Relaxed structures from a DFT study of interstitial H near the interface of Al2O3 on In-terminated InP(001)

They can include metastable forms and reference structures, such as a clean host or a free molecule. Learned potentials proposed many of the starting structures, and made any amorphous part.

A periodic cell (Al58H3In56O98P48, charge -1), relaxed in r2SCAN:
263
Lattice="11.8136 0 0 0 11.8136 0 0.3338 0.4991 31.6408" pbc="T T T"
In 0.518 0.119 0.091
O 7.909 10.868 0.117
In 8.966 3.039 0.169
In 2.777 3.307 0.185
In 11.525 6.365 0.193
In 6.091 0.099 0.431
In 8.932 9.249 0.941
In 2.929 9.019 1.011
P 4.526 4.806 1.368
P 10.29 4.665 1.663
P 1.55 1.735 1.821
P 7.351 1.864 1.753
P 7.312 7.495 1.758
P 1.411 7.32 1.921
P 10.656 10.796 1.885
P 4.54 10.638 1.98
In 8.937 0.356 3.172
In 11.798 3.213 3.171
In 5.714 3.452 3.247
In 8.861 6.102 3.235
In 5.981 9.04 3.341
In 0.076 9.078 3.289
In 2.971 0.304 3.361
In 3.26 5.908 3.381
H 4.437 4.663 4.363
P 10.358 1.782 4.743
P 1.448 4.637 4.708
P 7.428 4.665 4.747
P 10.347 7.609 4.711
P 7.514 10.595 4.676
P 4.523 1.719 4.752
P 4.441 7.687 4.803
P 1.53 10.567 4.789
In 3.005 3.218 6.148
In 5.998 0.213 6.17
In 11.838 0.271 6.183
In 8.896 3.217 6.228
In 5.926 6.137 6.178
In 11.838 6.143 6.173
In 8.915 9.104 6.196
In 2.992 9.146 6.282
P 1.528 1.732 7.67
P 7.429 1.711 7.696
P 4.459 4.672 7.683
P 10.378 4.689 7.707
P 1.501 7.618 7.69
P 7.418 7.637 7.675
P 4.507 10.608 7.718
P 10.382 10.588 7.68
In 5.943 3.205 9.144
In 11.864 3.193 9.147
In 2.994 6.145 9.145
In 8.902 6.181 9.15
In 8.912 0.241 9.161
In 2.992 0.267 9.154
In 5.962 9.101 9.168
In 11.846 9.105 9.152
P 4.47 1.74 10.644
P 10.396 1.714 10.648
P 1.502 4.697 10.638
P 7.43 4.691 10.626
P 4.484 7.601 10.64
P 1.501 10.594 10.632
P 10.389 7.627 10.658
P 7.439 10.577 10.652
In 5.978 0.278 12.095
In 2.981 3.225 12.088
In 8.926 3.228 12.082
In 11.854 6.149 12.148
In 5.976 6.152 12.136
In 2.96 9.07 12.051
In 8.904 9.091 12.118
In 11.85 0.234 12.15
P 4.459 10.55 13.468
P 1.494 1.789 13.589
P 7.458 1.779 13.568
P 4.475 4.664 13.59
P 10.39 4.652 13.637
P 1.512 7.648 13.627
P 7.489 7.591 13.644
P 10.343 10.562 13.627
In 3.027 0.253 14.898
In 2.993 6.127 15.048
In 5.983 9.177 14.959
In 8.908 0.309 15.067
In 5.936 3.183 15.07
In 11.761 9.035 15.12
In 11.834 3.196 15.175
In 8.944 6.083 15.172
P 4.628 1.474 16.448
P 4.606 7.592 16.44
P 1.409 10.746 16.369
P 7.273 10.771 16.467
P 7.42 4.577 16.644
P 1.557 4.704 16.596
P 10.397 1.652 16.668
P 10.486 7.453 16.746
In 2.966 9.123 17.445
In 8.81 9.124 17.541
In 3.031 2.933 17.652
In 6.31 6.435 17.964
In 0.317 0.421 18.185
In 8.828 2.99 18.176
O 1.484 7.951 18.357
In 6.028 0.346 18.454
In 0.466 6.161 18.466
O 7.288 8.109 18.604
O 1.492 2.022 18.782
O 7.76 1.397 19.146
O 4.418 3.303 19.154
H 9.587 4.066 19.3
O 2.652 10.148 19.308
O 8.596 10.243 19.362
O 3.332 5.97 19.667
Al 1.289 8.998 19.742
O 4.29 0.669 19.755
O 5.604 10.235 19.811
O 0.663 4.582 19.912
Al 7.114 9.292 19.924
Al 4.56 4.809 19.997
O 6.034 5.815 19.966
O 11.392 9.332 19.986
O 11.516 11.778 20.112
Al 1.082 2.904 20.239
Al 10.072 10.653 20.329
Al 3.949 10.833 20.325
O 11.69 6.93 20.624
Al 4.34 2.216 20.744
Al 7.921 1.404 20.958
O 11.367 2.457 21.004
O 6.209 2.163 21.122
Al 3.035 6.786 21.144
O 2.226 8.311 21.093
O 2.555 2.913 21.227
O 9.488 0.44 21.337
Al 0.392 5.479 21.4
O 7.116 8.223 21.385
Al 6.153 6.704 21.539
Al 10.927 8.325 21.495
O 4.707 4 21.585
O 9.53 9.532 21.603
O 8.488 3.046 21.7
Al 11.333 0.792 21.812
O 3.149 10.625 21.988
Al 10.213 3.243 22.139
Al 6.647 3.66 22.126
O 2.059 5.627 22.134
O 4.489 6.888 22.135
O 7.255 11.934 22.132
O 4.228 1.151 22.342
O 10.87 4.873 22.405
O 1.204 0.885 22.552
Al 3.015 4.053 22.593
O 6.865 5.425 22.552
O 9.823 7.372 22.63
Al 2.12 9.234 22.623
Al 8.431 8.554 22.68
O 0.3 9.043 22.674
Al 5.903 1.047 22.812
Al 8.903 11.504 23.013
Al 2.813 12.105 23.006
O 10.8 11.448 23.213
O 10.928 2.272 23.443
O 6.438 2.657 23.572
Al 10.187 6.009 23.658
O 1.561 3.702 23.766
O 2.837 8.081 23.786
O 4.098 4.72 23.875
O 8.5 9.967 23.858
Al 0.993 2.013 23.967
Al 3.766 6.537 23.985
O 7.57 7.689 24.019
Al 11.727 10.205 23.981
O 8.76 1.104 24.15
O 1.747 10.319 24.231
Al 7.151 6.007 24.255
O 8.865 5.176 24.442
O 6.087 0.412 24.577
O 2.742 1.204 24.55
O 11.667 6.336 24.6
Al 7.257 1.722 24.804
O 5.274 6.838 24.843
Al 1.128 5.078 24.88
Al 10.228 1.621 25.104
Al 8.131 8.939 25.292
Al 2.359 8.959 25.254
O 12.016 1.401 25.417
Al 4.982 4.501 25.387
O 6.717 4.74 25.417
O 2.562 5.936 25.388
O 10.953 9.547 25.413
O 6.32 9.554 25.562
O 9.408 7.569 25.753
Al 8.456 4.117 25.898
Al 11.323 7.746 25.883
O 10.158 3.308 25.972
Al 5.37 8.157 26.042
Al 3.647 1.358 26.075
O 4.571 2.921 26.127
Al 6.036 11.223 26.052
O 7.768 2.487 26.243
O 1.204 8.298 26.382
O 3.692 8.731 26.36
O 9.682 0.448 26.481
O 1.004 4.249 26.458
O 4.518 11.769 26.735
O 8.547 9.71 26.892
Al 10.226 10.506 26.89
Al 0.716 0.955 27.007
O 4.465 5.29 26.997
Al 11.367 3.57 27.249
Al 2.585 5.059 27.159
O 11.065 6.519 27.21
Al 9.299 6.633 27.244
O 6.539 7.441 27.215
O 12.033 11.15 27.239
O 2.355 1.417 27.32
O 8.612 5.038 27.433
O 6.897 12.07 27.391
Al 8.383 1.27 27.594
Al 2.563 8.06 27.752
Al 4.79 3.608 27.897
O 11.492 1.97 28.042
O 1.889 6.401 28.114
Al 5.539 6.309 28.245
Al 7.618 8.852 28.254
O 3.055 3.769 28.383
O 10.775 9.416 28.415
O 4.129 7.51 28.525
Al 5.361 12.111 28.54
O 4.864 2.027 28.603
O 6.133 4.607 28.637
Al 12.05 6.115 28.585
O 6.03 9.687 28.578
O 8.525 2.66 28.748
O 8.815 7.473 28.657
O 11.635 4.409 28.823
Al 0.383 10.344 28.778
Al 7.866 4.243 28.907
O 1.974 9.496 28.856
Al 3.048 1.888 28.962
O 9.199 12.109 29.03
O 3.661 11.91 29.343
Al 10.649 1.2 29.434
Al 5.144 8.544 29.545
Al 9.979 8.402 29.683
O 11.44 7.108 29.822
O 8.427 9.539 29.757
O 6.147 7.114 29.867
O 11.779 11.685 29.905
Al 2.995 10.472 29.989
Al 8.037 11.211 30.013
O 6.435 12.009 30.018
O 1.693 2.116 30.127
Al 0.541 3.473 30.186
O 8.143 4.84 30.587
O 10.883 2.469 30.729
O 4.145 9.332 30.706
H 4.222 2.823 30.877
O 1.285 4.722 31.168
O 10.371 8.492 31.424
O 2.091 10.795 31.45
In 6.813 6.224 31.594

A periodic cell (Al58H3In56O98P48, charge -1), relaxed in r2SCAN:
263
Lattice="11.8136 0 0 0 11.8136 0 0.3338 0.4991 31.6408" pbc="T T T"
In 6.456 5.73 0.009
In 0.497 0.132 0.078
O 7.891 10.837 0.118
In 8.984 3.07 0.161
In 2.76 3.35 0.205
In 11.502 6.306 0.154
In 6.033 11.791 0.458
In 8.942 9.237 0.938
In 2.965 9.149 1.039
P 4.53 4.76 1.549
P 7.406 1.764 1.669
P 10.283 4.673 1.691
P 1.519 1.758 1.757
P 1.387 7.407 1.792
P 7.308 7.505 1.767
P 10.663 10.782 1.891
P 4.485 10.745 2.138
In 5.923 3.269 3.132
In 8.948 0.316 3.199
In 11.822 3.202 3.193
In 3.067 6.084 3.217
In 8.835 6.099 3.254
In 0.048 9.04 3.297
In 5.945 9.036 3.341
In 2.755 0.515 3.59
P 10.318 1.81 4.725
P 1.547 4.644 4.684
P 7.384 4.647 4.742
P 10.348 7.566 4.726
P 7.515 10.56 4.683
H 1.539 1.546 4.833
P 4.612 1.794 4.755
P 4.457 7.571 4.778
P 1.564 10.406 4.784
In 0.234 0.415 6.016
In 6.03 0.223 6.17
In 2.978 3.142 6.185
In 8.871 3.212 6.238
In 0.084 6.13 6.17
In 5.963 6.128 6.239
In 8.982 9.135 6.218
In 3.033 9.042 6.286
P 10.489 10.666 7.599
P 7.448 1.696 7.722
P 4.467 4.654 7.691
P 10.407 4.672 7.686
P 1.519 7.588 7.726
P 7.46 7.648 7.672
P 4.518 10.589 7.687
P 1.56 1.734 7.782
In 8.975 0.208 9.131
In 8.94 6.172 9.142
In 11.844 9.137 9.116
In 3.034 0.231 9.191
In 5.958 3.197 9.155
In 11.865 3.198 9.195
In 3.02 6.123 9.171
In 5.982 9.106 9.161
P 7.458 4.689 10.621
P 4.51 7.602 10.64
P 10.416 7.634 10.643
P 1.516 10.571 10.641
P 7.471 10.575 10.637
P 4.503 1.726 10.662
P 10.4 1.699 10.663
P 1.519 4.697 10.668
In 6.018 0.268 12.099
In 2.999 3.208 12.096
In 8.938 3.221 12.088
In 6.002 6.149 12.131
In 2.979 9.057 12.058
In 8.921 9.082 12.11
In 11.871 0.225 12.152
In 11.869 6.163 12.154
P 4.482 10.544 13.465
P 1.51 1.779 13.596
P 7.477 1.775 13.579
P 4.495 4.661 13.585
P 10.406 4.654 13.635
P 1.53 7.648 13.64
P 7.508 7.588 13.645
P 10.357 10.553 13.625
In 3.046 0.242 14.896
In 3.012 6.119 15.047
In 5.998 9.171 14.96
In 8.928 0.301 15.069
In 5.949 3.18 15.071
In 11.773 9.034 15.124
In 11.846 3.194 15.171
In 8.958 6.077 15.172
P 4.638 1.473 16.448
P 4.617 7.589 16.442
P 1.422 10.744 16.37
P 7.285 10.769 16.466
P 7.432 4.574 16.645
P 1.568 4.702 16.593
P 10.41 1.651 16.668
P 10.495 7.45 16.748
In 2.975 9.119 17.447
In 8.819 9.122 17.542
In 3.036 2.929 17.649
In 6.322 6.432 17.962
In 0.327 0.419 18.184
In 8.839 2.988 18.173
In 6.032 0.347 18.449
O 1.489 7.951 18.358
In 0.472 6.161 18.458
O 7.296 8.108 18.604
O 1.497 2.022 18.783
O 7.761 1.4 19.144
O 4.419 3.307 19.153
H 9.596 4.061 19.301
O 2.651 10.15 19.307
O 8.597 10.246 19.361
O 3.332 5.975 19.667
Al 1.288 8.999 19.74
O 4.292 0.672 19.754
O 5.603 10.236 19.806
O 0.665 4.588 19.909
Al 7.114 9.295 19.918
Al 4.56 4.814 19.994
O 6.035 5.819 19.965
O 11.39 9.336 19.983
O 11.516 11.782 20.111
Al 1.084 2.909 20.236
Al 10.072 10.658 20.326
Al 3.949 10.837 20.322
O 11.692 6.937 20.625
Al 4.341 2.221 20.74
Al 7.92 1.41 20.954
O 11.368 2.462 21
O 6.209 2.168 21.12
Al 3.035 6.792 21.142
O 2.226 8.317 21.094
O 2.556 2.918 21.226
O 9.486 0.447 21.335
Al 0.392 5.485 21.396
O 7.115 8.229 21.382
Al 6.153 6.71 21.537
Al 10.926 8.33 21.493
O 4.708 4.006 21.584
O 9.531 9.542 21.605
O 8.486 3.052 21.697
Al 11.331 0.797 21.807
O 3.148 10.632 21.987
Al 10.212 3.248 22.131
Al 6.645 3.665 22.123
O 2.059 5.633 22.133
O 4.489 6.895 22.134
O 7.254 11.939 22.129
O 4.228 1.158 22.339
O 10.868 4.879 22.399
O 1.2 0.891 22.547
Al 3.016 4.059 22.589
O 6.865 5.431 22.551
O 9.817 7.378 22.625
Al 2.119 9.242 22.623
Al 8.426 8.562 22.676
O 0.299 9.05 22.672
Al 5.903 1.053 22.808
Al 8.901 11.51 23.008
Al 2.812 12.115 22.998
O 10.797 11.456 23.213
O 10.924 2.28 23.438
O 6.437 2.663 23.57
Al 10.182 6.013 23.648
O 1.557 3.708 23.759
O 2.838 8.089 23.786
O 4.096 4.727 23.873
O 8.491 9.975 23.856
Al 0.987 2.021 23.959
Al 3.765 6.545 23.979
O 7.561 7.697 24.015
Al 11.725 10.213 23.978
O 8.755 1.109 24.148
O 1.743 10.323 24.233
Al 7.152 6.014 24.251
O 8.864 5.185 24.443
O 2.739 1.214 24.542
O 6.085 0.416 24.578
O 11.661 6.348 24.588
Al 7.253 1.728 24.802
O 5.27 6.84 24.848
Al 1.121 5.088 24.866
Al 10.223 1.627 25.098
Al 8.122 8.948 25.287
Al 2.353 8.962 25.253
O 12.01 1.407 25.41
Al 4.98 4.517 25.387
O 6.716 4.748 25.415
O 2.556 5.942 25.379
O 10.944 9.554 25.407
O 6.312 9.557 25.572
O 9.395 7.581 25.751
Al 8.448 4.123 25.899
Al 11.313 7.755 25.873
O 10.147 3.312 25.967
Al 3.644 1.369 26.064
O 4.569 2.932 26.125
Al 5.363 8.156 26.051
Al 6.031 11.229 26.054
O 7.758 2.491 26.245
O 0.991 4.261 26.444
O 1.195 8.305 26.38
O 3.684 8.731 26.365
O 9.675 0.456 26.483
O 4.514 11.782 26.734
O 8.539 9.72 26.888
Al 10.22 10.512 26.885
Al 0.708 0.96 26.998
O 4.457 5.305 26.997
Al 2.576 5.069 27.14
Al 11.36 3.577 27.237
O 11.053 6.52 27.191
Al 9.287 6.638 27.238
O 6.522 7.441 27.235
O 12.027 11.156 27.234
O 2.348 1.422 27.304
O 8.603 5.043 27.436
O 6.888 12.076 27.4
Al 8.375 1.28 27.595
Al 2.556 8.069 27.755
Al 4.779 3.621 27.893
O 11.488 1.979 28.033
O 1.883 6.407 28.102
Al 7.614 8.86 28.25
Al 5.519 6.315 28.265
O 3.037 3.774 28.354
O 10.769 9.423 28.41
O 4.114 7.524 28.545
Al 5.35 12.129 28.543
O 4.852 2.043 28.611
O 6.122 4.613 28.637
Al 12.043 6.12 28.56
O 6.03 9.676 28.593
O 8.525 2.674 28.749
O 8.803 7.476 28.653
O 11.63 4.417 28.811
Al 0.374 10.354 28.775
Al 3.032 1.903 28.939
Al 7.852 4.253 28.914
O 1.965 9.505 28.856
O 9.185 12.124 29.035
O 3.649 11.924 29.333
Al 10.636 1.22 29.424
Al 5.136 8.548 29.57
Al 9.972 8.404 29.676
O 8.43 9.545 29.748
O 11.424 7.108 29.796
O 6.1 7.092 29.917
O 11.766 11.702 29.895
Al 2.989 10.483 29.981
Al 8.027 11.213 30.011
O 6.417 12.002 30.025
O 1.701 2.145 30.119
Al 0.543 3.492 30.174
O 8.108 4.844 30.606
O 10.885 2.488 30.718
O 4.153 9.371 30.723
H 4.249 3.073 30.795
O 1.264 4.766 31.155
O 10.369 8.476 31.417
O 2.084 10.826 31.434

A periodic cell (Al58H3In56O98P48, net moment 1 μB), relaxed in r2SCAN:
263
Lattice="11.8136 0 0 0 11.8136 0 0.3338 0.4991 31.6408" pbc="T T T"
In 0.504 0.117 0.05
In 8.975 3.042 0.127
O 7.887 10.85 0.102
In 2.749 3.295 0.22
In 11.507 6.292 0.159
In 6.061 0.043 0.416
In 8.918 9.228 0.903
In 2.931 9.096 0.991
P 4.544 4.761 1.506
P 7.406 1.781 1.696
P 10.247 4.664 1.678
P 1.52 1.675 1.79
P 1.345 7.426 1.848
P 7.295 7.496 1.754
P 10.635 10.784 1.853
P 4.543 10.651 2.033
In 11.735 3.149 3.11
In 5.894 3.285 3.142
In 8.957 0.309 3.2
In 3.144 6.164 3.151
In 8.826 6.12 3.255
In 11.842 9.125 3.324
In 2.97 0.338 3.393
In 5.982 9.013 3.364
H 2.688 3.426 3.556
P 1.869 4.308 4.366
P 7.374 4.652 4.742
P 10.352 7.588 4.716
P 7.517 10.571 4.69
P 4.575 1.754 4.755
P 10.347 1.785 4.76
P 4.429 7.62 4.799
P 1.546 10.569 4.799
In 6.024 0.212 6.181
In 11.842 0.266 6.196
In 8.871 3.225 6.25
In 0.093 6.106 6.152
In 5.946 6.142 6.234
In 8.935 9.091 6.213
In 3.085 3.142 6.306
In 2.991 9.118 6.298
P 1.513 1.718 7.708
P 7.431 1.708 7.715
P 4.482 4.693 7.743
P 10.381 4.691 7.694
P 1.503 7.622 7.715
P 7.427 7.641 7.689
P 4.511 10.604 7.701
P 10.389 10.587 7.689
In 3.005 0.245 9.181
In 8.921 0.24 9.182
In 5.965 3.198 9.194
In 11.843 3.208 9.175
In 2.985 6.167 9.191
In 8.914 6.171 9.166
In 5.958 9.11 9.183
In 11.851 9.113 9.178
P 4.472 1.733 10.656
P 10.398 1.711 10.663
P 1.499 4.696 10.652
P 7.442 4.696 10.65
P 4.493 7.611 10.658
P 10.391 7.627 10.663
P 1.505 10.598 10.654
P 7.442 10.576 10.657
In 5.985 0.275 12.114
In 2.981 3.222 12.104
In 8.933 3.226 12.107
In 2.964 9.072 12.076
In 8.906 9.09 12.132
In 11.855 0.239 12.176
In 5.981 6.156 12.159
In 11.853 6.153 12.167
P 4.464 10.552 13.48
P 1.497 1.794 13.603
P 7.46 1.778 13.577
P 4.475 4.665 13.595
P 10.395 4.654 13.649
P 1.512 7.65 13.636
P 10.344 10.562 13.632
P 7.493 7.595 13.655
In 3.031 0.256 14.909
In 5.987 9.18 14.974
In 8.911 0.31 15.079
In 5.937 3.185 15.079
In 2.995 6.128 15.058
In 11.761 9.037 15.132
In 11.836 3.201 15.192
In 8.946 6.084 15.185
P 4.607 7.593 16.444
P 1.411 10.747 16.37
P 4.631 1.477 16.452
P 7.277 10.775 16.474
P 7.421 4.578 16.647
P 1.559 4.708 16.602
P 10.4 1.653 16.674
P 10.486 7.455 16.751
In 2.967 9.125 17.45
In 8.813 9.127 17.549
In 3.032 2.935 17.655
In 6.313 6.438 17.966
In 0.322 0.42 18.189
In 8.831 2.993 18.181
O 1.479 7.957 18.354
In 6.027 0.35 18.459
In 0.465 6.167 18.468
O 7.285 8.115 18.604
O 1.491 2.026 18.78
O 7.759 1.402 19.147
O 4.42 3.309 19.153
H 9.589 4.075 19.298
O 2.643 10.157 19.305
O 8.591 10.249 19.365
O 3.333 5.978 19.663
Al 1.281 9.003 19.74
O 4.286 0.676 19.753
O 5.598 10.242 19.807
O 0.664 4.589 19.91
Al 7.108 9.299 19.923
Al 4.559 4.816 19.994
O 6.035 5.82 19.966
O 11.382 9.336 19.98
O 11.514 11.781 20.113
Al 1.081 2.91 20.236
Al 10.067 10.66 20.328
Al 3.943 10.84 20.321
O 11.691 6.939 20.624
Al 4.338 2.223 20.741
Al 7.919 1.411 20.958
O 11.364 2.463 20.998
O 6.207 2.167 21.123
Al 3.035 6.795 21.14
O 2.225 8.319 21.089
O 2.554 2.92 21.223
O 9.486 0.449 21.337
Al 0.393 5.487 21.397
O 7.113 8.233 21.385
Al 6.153 6.712 21.537
Al 10.922 8.333 21.492
O 4.707 4.008 21.583
O 9.529 9.547 21.61
O 8.484 3.055 21.697
Al 11.329 0.8 21.808
O 3.145 10.633 21.985
Al 10.211 3.251 22.129
Al 6.645 3.669 22.122
O 2.06 5.636 22.133
O 4.489 6.895 22.134
O 7.253 11.942 22.134
O 4.225 1.16 22.339
O 10.87 4.88 22.399
O 1.199 0.893 22.546
Al 3.017 4.061 22.586
O 6.865 5.434 22.551
O 9.816 7.381 22.625
Al 2.118 9.242 22.618
Al 8.426 8.566 22.679
O 0.298 9.053 22.669
Al 5.901 1.058 22.806
Al 8.9 11.512 23.011
Al 2.81 12.114 22.997
O 10.796 11.463 23.219
O 10.924 2.283 23.437
O 6.434 2.669 23.571
Al 10.185 6.015 23.645
O 1.559 3.71 23.759
O 2.838 8.089 23.782
O 4.097 4.727 23.872
O 8.494 9.979 23.861
Al 0.988 2.024 23.955
Al 3.769 6.546 23.974
O 7.564 7.7 24.021
Al 11.726 10.215 23.975
O 8.753 1.113 24.151
Al 7.154 6.016 24.25
O 1.744 10.326 24.23
O 8.867 5.187 24.442
O 2.738 1.211 24.543
O 6.08 0.424 24.579
O 11.664 6.349 24.588
Al 7.251 1.734 24.802
O 5.273 6.84 24.846
Al 1.126 5.09 24.865
Al 10.227 1.627 25.091
Al 2.358 8.965 25.246
Al 8.129 8.949 25.29
O 12.013 1.415 25.41
Al 4.985 4.511 25.379
O 6.72 4.749 25.416
O 2.561 5.942 25.382
O 10.95 9.554 25.407
O 6.319 9.561 25.576
O 9.402 7.582 25.753
Al 8.453 4.124 25.89
Al 11.32 7.755 25.868
O 10.15 3.311 25.969
Al 5.371 8.158 26.042
Al 6.035 11.233 26.048
Al 3.646 1.368 26.058
O 4.571 2.93 26.126
O 7.758 2.494 26.25
O 0.996 4.264 26.447
O 1.203 8.303 26.376
O 3.692 8.736 26.356
O 9.683 0.457 26.481
O 4.52 11.787 26.741
O 8.549 9.717 26.896
Al 10.226 10.512 26.879
Al 0.713 0.962 26.992
O 4.465 5.3 26.995
Al 2.583 5.069 27.136
Al 11.365 3.579 27.235
O 11.061 6.522 27.192
Al 9.296 6.636 27.234
O 6.534 7.444 27.23
O 12.029 11.158 27.229
O 2.353 1.423 27.306
O 8.613 5.039 27.431
O 6.894 12.077 27.396
Al 8.382 1.277 27.585
Al 2.566 8.066 27.738
Al 4.785 3.622 27.888
O 11.502 1.983 28.038
O 1.897 6.407 28.104
Al 5.53 6.31 28.247
Al 7.631 8.849 28.252
O 3.044 3.777 28.365
O 10.781 9.415 28.414
O 4.129 7.524 28.529
Al 5.353 12.14 28.527
O 4.859 2.051 28.619
O 6.133 4.609 28.632
Al 12.056 6.122 28.553
O 6.059 9.678 28.614
O 8.818 7.465 28.658
O 8.549 2.666 28.758
O 11.639 4.42 28.816
O 1.976 9.504 28.839
Al 0.384 10.35 28.762
Al 3.039 1.905 28.934
Al 7.863 4.245 28.896
O 9.187 12.11 29.025
O 3.658 11.927 29.334
Al 10.631 1.216 29.41
Al 5.149 8.539 29.557
Al 9.989 8.392 29.676
O 11.455 7.107 29.803
O 8.449 9.532 29.766
O 6.11 7.084 29.905
O 11.77 11.701 29.883
Al 3 10.478 29.956
Al 8.023 11.201 29.99
O 6.423 12.015 30.01
O 1.719 2.149 30.136
Al 0.547 3.487 30.169
O 8.121 4.835 30.593
O 10.892 2.475 30.72
O 4.151 9.353 30.706
H 4.28 2.979 30.879
O 1.263 4.735 31.193
O 10.363 8.439 31.43
O 2.081 10.804 31.409
In 6.797 6.208 31.621
